θ-aluminium oxide, substitutional Ga impurity at the Al site paired with an interstitial H atom, charge state 0, total spin 1/2, Al site with CN = 4 (avg. Al–O 1.77 Å), point group ≈ C1; PBEsol on HSE06 geometries (remark: this charge is never the stable one); total aluminum spin population 0.06 electrons; total gallium spin population 0.04 electrons; total hydrogen spin population 0.47 electrons; total oxygen spin population 0.43 electrons
wurtzite aluminium nitride in #186, substitutional Mg impurity at the Al site paired with a substitutional Zr impurity at the Al site, spin-1/2 center with charge -1, near-Cs symmetry; r2SCAN on HSE06 geometries; total aluminum spin population 0.15 electrons; total magnesium spin population 0.02 electrons; total nitrogen spin population 0.23 electrons; total zirconium spin population 0.61 electrons